Simulation summary

Bi2 Nb1 P2 Ta1 [Pm, #6]
functional: LDA
mean density of states in a window of roughly ±0.4 eV centred on E_F: 0.469 states/eV per atom

Bi1 K4 Na2 Sb1 [P-6m2, #187], [1-100] axis strained uniaxially by -1.2%
functional: HSE06
calculated bandgap: 0.58 eV

In3 Ir4 Sn3 [P2/m, #10]
functional: PBEsol
remark: without LO-TO splitting
maximum zone-center phonon frequency (no LO-TO splitting): 203 cm⁻¹

Ag1 Fe3 Ti8 [P4/mmm, #123]
functional: PBEsol
heat of formation: -0.23 eV per atom

Ca1 O8 Pb1 Y4 [F-43m, #216]
functional: MS2
direction-averaged hole mass m_h (harmonic mean): 2.064 m_e

Co4 Fe1 Pt1 [Pmm2, #25]
functional: PBEsol
magnetization M: 1.60 μB per atom

BaZrO3 [I4/mcm], +6.75% shear strain between [100] and [001]
functional: PBEsol
median energy of optical excitations: 8.101 eV
strain energy: 16.64 meV/atom
shear stress: 5.615 GPa

B1 GaAs
functional: r2SCAN
mean density of states in a window of roughly ±0.2 eV centred on E_F: 0.530 states/eV per atom
average electron speed at the Fermi level: 9.232 10⁵ m/s

Hg1 Mg2 S2 Se1 [R3m, #160]
functional: PET-OMAD-S+D3(BJ) (machine-learned potential)
arithmetic mean of the Voigt and Reuss shear moduli: 14.36 GPa
Hill-averaged Young's modulus: 39.72 GPa
c11: 78.32 GPa
c12: 52.12 GPa
c13: 43.27 GPa
c33: 76.47 GPa

As1 Cu3 Te4 [Pmn2_1, #31], (001) biaxial strain, ε = +1.5%
functional: MS-PBEl
mean density of states in a window of roughly ±0.4 eV centred on E_F: 0.434 states/eV per atom

Al1 La1 O1 [P4/nmm, #129]
functional: PET-OMat-S (machine-learned potential)
cell volume per atom: 22.6 Å^3/atom

beta-USi2, (10-10) biaxial strain, ε = +3%
functional: PBEsol
calculated bandgap: 0.00 eV